DFT results

- Ca4In4SbAs3 (R3m): PET-OMAD-S (machine-learned potential) average volume per atom 27.6 Å^3/atom
- ordered NbMoSe0.5S2.5 (Pm, #6): GFN1-xTB (tight binding) density of states within about 0.4 eV of the Fermi energy 0.513 states/eV per atom, isotropic shear modulus μ (Hill approximation) 45.18 GPa, aggregate Young's modulus Y (VRH) 111.8 GPa, ω_max(Γ) of the simulation cell 354.9 cm^-1, enthalpy of mixing ΔH_mix from the P21/m end members NbMoSe3 and NbMoS3 -19.33 meV per atom, ν (Hill average) 0.237